DFT results

When the (100) face of orthorhombic MgHg₂Te₃ (space group Cmc2₁, #36) (6.9 Å thin film) is calculated with DFT (PBEsol), the electron affinity is 3.81 eV.

We ran DFT (PBEsol) on an atomically thin sheet of MoTe₂ (molybdenum ditelluride) and found that its electron affinity is 3.72 eV.

We ran r2SCAN meta-GGA on the (100) surface of CdHg2ZnS4 (space group I-42m) (8.6 Å film) and found that its electron affinity is 5.24 eV.

When the (010) face of monoclinic Cs₂SnZn₂Te₄ (space group C2/m, #12) (4.5 Å thin film) is calculated with r2SCAN meta-GGA, the electron affinity is 2.71 eV.

When a (001)-oriented film of RbNaMgO₂ (~9 Å thick, indexed on the ordered crystal's axes) is calculated with DFT (PBEsol), the electron affinity is 1.79 eV.

When an atomically thin sheet of monoclinic AsP (space group P2₁/m, #11) (1 layer thick) is calculated with r²SCAN+D4, the electron affinity is 4.03 eV.

We ran DFT (PBEsol) on the (010) surface of SnGe3Se3Te (space group Cm) (8.1 Å film) and found that its electron affinity is 4.10 eV.

When the (010) face of monoclinic NbVO₅ (space group P2₁/m, #11) (9.2 Å thin film) is calculated with PBEsol+U, the electron affinity is 4.60 eV.